the transition state of the gas-phase protolysis GeH4 + (CH3)3CNH2 → GeH3NHC(CH3)3 + H2, singlet path by ωB97X-D3(BJ) → Ge···H separation in the bond undergoing cleavage 2.10 angstrom, Mayer bond index of the breaking Ge···H bond 0.42, H···N separation in the bond undergoing cleavage 1.18 angstrom, Mayer bond index of the breaking H···N bond 0.53, incipient Ge–N bond distance 1.99 angstrom, MBO(Ge···N) for the bond being formed 0.65